First-principles data

BSE on r2SCAN gives the strontium tungsten nitride SrWN$_3$ [P1] a linear dichroism in N K-edge XAS of 5.09 Mb and a Bethe-Salpeter exciton binding energy E$_b$ of the first N 1s absorption peak of 0.8 eV.
BSE on r2SCAN gives N2 O3 Ti3 [Cmcm] a linear dichroism in N K-edge XAS of 1.58 Mb and a Bethe-Salpeter exciton binding energy E$_b$ of the first N 1s absorption peak of -0.1 eV.
BSE on r2SCAN gives Cs1 N2 P1 [C2/c] a linear dichroism in N K-edge XAS of 2.15 Mb and a Bethe-Salpeter exciton binding energy E$_b$ of the first N 1s absorption peak of 0.4 eV.
BSE on r2SCAN predicts that Y2ScN3 [P-3m1] has a linear dichroism in N K-edge XAS of 0.59 Mb and a Bethe-Salpeter exciton binding energy E$_b$ of the first N 1s absorption peak of -2.0 eV.
BSE on r2SCAN gives Cd1 N2 Si1 [Pna2$_1$] a linear dichroism in N K-edge XAS of 1.50 Mb and a Bethe-Salpeter exciton binding energy E$_b$ of the first N 1s absorption peak of -1.4 eV.
BSE on r2SCAN gives magnesium carbodiimide (MgCN$_2$) [R$\bar{3}$m] a linear dichroism in N K-edge XAS of 6.68 Mb and a Bethe-Salpeter exciton binding energy E$_b$ of the first N 1s absorption peak of 3.0 eV.
BSE on r2SCAN gives Cd1 H2 I1 N1 [Pmma] a linear dichroism in N K-edge XAS of 6.53 Mb and a Bethe-Salpeter exciton binding energy E$_b$ of the first N 1s absorption peak of 0.5 eV.